Simulation summary

PET-OMat-S (machine-learned potential) run on ordered Sn0.25Ge0.25Si0.5CrSe3, 2D sheet finished: enthalpy of mixing from the two-dimensional end members GeCr2SiSe6 and SnCr2SiSe6 of the same structure type = 1.037 meV/atom